CsNa2P [Pmmn] was studied in PET-OMat-S (machine-learned potential), where its lowest optical phonon frequency at Γ (imaginary shown as negative) equals 39.14 cm-1. Within PET-OMAD-S (machine-learned potential), Nb2Mg [I4/mmm] is found to have a lowest optical phonon frequency at Γ (imaginary shown as negative) of 171.8 cm-1. Zr2MoSi2 [C2/m] was studied in MACE-MPA-0 (machine-learned potential), where its lowest optical phonon frequency at Γ (imaginary shown as negative) equals 100.4 cm-1. Within LDA, Si2GeSn [Pmm2] (+1.5% biaxial strain parallel to (001)) is found to have a lowest optical phonon frequency at Γ (imaginary shown as negative) of 73.57 cm-1. Within SevenNet-0 (machine-learned potential), ZrNiZnSi2 [I-4m2] is found to have a lowest optical phonon frequency at Γ (imaginary shown as negative) of 124.7 cm-1. TiHf2VO8 [C222] was studied in MACE-MPA-0 (machine-learned potential), where its lowest optical phonon frequency at Γ (imaginary shown as negative) equals -163.5 cm-1. Within PET-OMat-S (machine-learned potential), Fe2Co2Al [R-3m] is found to have a lowest optical phonon frequency at Γ (imaginary shown as negative) of 197.6 cm-1. Within PET-OMat-S (machine-learned potential), NbNi4Co [F-43m] is found to have a lowest optical phonon frequency at Γ (imaginary shown as negative) of 62.74 cm-1. Within MACE-MPA-0 (machine-learned potential), CuAg [Pmma] is found to have a lowest optical phonon frequency at Γ (imaginary shown as negative) of 72.31 cm-1. Within PBEsol, Zr2TiMg3 [P4/mmm] is found to have a lowest optical phonon frequency at Γ (imaginary shown as negative) of 100.3 cm-1. C10H9NO2 [P21] (P = 4 GPa) was studied in rVV10, where its lowest optical phonon frequency at Γ (imaginary shown as negative) equals 52.66 cm-1. Within PET-OMat-S (machine-learned potential), Ti3Cr3C4 [P3m1] is found to have a lowest optical phonon frequency at Γ (imaginary shown as negative) of -66.01 cm-1. Rh7Ge [Pmm2] was studied in MACE-MPA-0 (machine-learned potential), where its lowest optical phonon frequency at Γ (imaginary shown as negative) equals 74.93 cm-1. Zr4Ti3Al5V4 [I4mm] was studied in PET-OMat-S (machine-learned potential), where its lowest optical phonon frequency at Γ (imaginary shown as negative) equals 79.23 cm-1. Within PET-OMat-S (machine-learned potential), In6GaAlN8 [P3m1] is found to have a lowest optical phonon frequency at Γ (imaginary shown as negative) of 79.01 cm-1. Cr2Fe [Fmmm] was studied in PET-OMat-S (machine-learned potential), where its lowest optical phonon frequency at Γ (imaginary shown as negative) equals 138.5 cm-1.